Simulation summary

cubic Hf1 N1 (Fm-3m, #225), freestanding 1.17 nm thick membrane with (111) surface orientation, made, 9 atomic layers, both faces Hf-terminated; DFT-r2SCAN (remark: magnetic here, unlike the bulk, perhaps spuriously); optimized spacing between layers 1 and 2, counted from the top surface 1.315 Å; optimized spacing between layers 2 and 3, counted from the top surface 1.242 Å; optimized spacing between layers 3 and 4, counted from the top surface 1.334 Å